Computed values

TaNbP2 (Pc) by HSE03 → computed ε(lowest unoccupied) − ε(highest occupied) 0.016 eV